First-principles data

Calculations on Y3RhAl3Ge2 in P-62m, No. 189 with PBEsol yield a volume of 19.2 Å³ per atom. Calculations on Ag7Cu2 in R-3 with r2SCAN+rVV10 yield a volume of 15.8 Å³ per atom.